When a nearest-neighbor Sb_Si–Cᵢ pair in diamond cubic silicon in Fd3̄m (charge +1, atom: Sb with 4 Si at 2.57 to 2.69 Å, part of the defect) is calculated with HSE06 ΔSCF on r2SCAN geometries (remark: such values missed their lab check, which had only other elements; one k-point can split like atoms by about 0.3 eV), the Sb 3d core-level binding energy shift relative to substitutional Sb on the Si site in charge state +1 is -0.05 eV.

We ran HSE06 ΔSCF on r2SCAN geometries on a Sb_Ga center in hexagonal gallium(III) nitride (charge 0, atom: Sb with 4 N at 2.09 to 2.67 Å, part of the defect) (remark: such values missed their lab check, which had only other elements) and found that its Sb 3d core-level binding energy shift relative to substitutional Sb on the Ga site in charge state +2 is -2.21 eV.